Calculated properties

Crystal & Space group & System & Functional & Result \\
\hline
Ga6Te4SeS & - & neutral sulfur on the tellurium site (site 4 of 4) in a sheet, 60-atom cell, from the pure elements & SevenNet-0 (machine-learned potential) & defect formation energy -0.4 eV \\
Sn2S3Se & P-1 & freestanding sheet, 2 layers & rVV10 & ionization potential 6.6 eV \\
CoZr6Se2 & P31m & neutral hydrogen at an interstitial site, 27-atom cell & PBEsol & largest shift of a host atom 0.042 Å \\
Ta2Hf2CN3(11-20) slab & P-3m1 & 6.1 Å film & AM05 & calculated band gap 0.0 eV \\
Y6AuAg5 & P2/m & - & PBEsol & density of states within about 0.4 eV of the Fermi level 0.779 states/eV per atom \\
SnKFI2 & P2_1/m & freestanding sheet, 2 layers & LDA & hole mass (harmonic mean over directions) 0.790 m_e \\
Sn2Ru(100) slab & I4/mcm & 15.9 Å film & MS-B86bl & density of states within about 0.2 eV of the Fermi level 0.707 states/eV per atom \\
NiPt4Ca2Ge3 & P-4m2 & neutral vacant calcium site, 30-atom cell & LDA & density of states within about 0.4 eV of the Fermi level 0.633 states/eV per atom \\